Simulation summary

With PBEsol, we obtain for C5Hf4W (R-3m) (-0.5% biaxial strain in the (0001) plane) a near-Fermi-level density of states (DOS, window half-width ≈ 0.2 eV) of 0.199 states/eV per atom, a ΔE vs. the undeformed cell of 0.969 meV atom⁻¹ and an average in-plane stress (σ_xx + σ_yy)/2 (tensile > 0) of -2.863 GPa.